DFT (r2SCAN) gives CuSnO(AsO₄) [C2/c, No. 15] (remark: has imaginary modes) a most imaginary phonon frequency of -86 cm-1.
DFT (r2SCAN) gives Ba₇In₂Se₆F₈ [C2/m, No. 12] (remark: has imaginary modes) a most imaginary phonon frequency of -38 cm-1, a highest phonon frequency of 327 cm-1 and a highest longitudinal phonon frequency at gamma of 315 cm-1.